DFT results

monoclinic WO2 (P21/c) was studied in PBE0, where its spin moment of W equals 0.00 μB. gamma-tungsten oxide (W18O49) was studied in BLYP, where its spin moment of W equals 0.00 μB.